Simulation summary

* 2H-copper gallium oxide: PBE+D3(BJ) energy relative to the Cmmm (form 1) structure -241.2 meV/atom
* rhombohedral MgO2Zn (space group R-3m): r2SCAN (remark: doubtful: it includes the strain energy of another functional's geometry) energy relative to the Cmmm (form 1) structure -42.53 meV/atom